{"formula": "Tl-doped 4H-SiC (P6₃mc, 3.0×10²¹ cm⁻³, 6.25% of C sites substituted)", "case": "periodic supercell, dopant charge state q = 0, h site next to 4 Si, undoped r2SCAN cell parameters, site point group 3m, SOC not included", "xc": "DFT-r2SCAN", "remark": "not checked against measurements; the structure may be peculiar to so small a cell; another form is close in energy, and other methods may prefer it", "calculated mean energy of the third-lowest impurity band in the gap (above the valence band edge) [eV]": 2.54, "calculated bottom of the third-lowest impurity band in the gap (above the valence band edge) [eV]": 2.07, "calculated top of the third-lowest impurity band in the gap (above the valence band edge) [eV]": 3.24, "filling of the third-lowest impurity band in the gap [%]": 50, "share on Tl of the third-lowest impurity band in the gap [%]": 29, "share on Tl's neighbors of the third-lowest impurity band in the gap [%]": 25}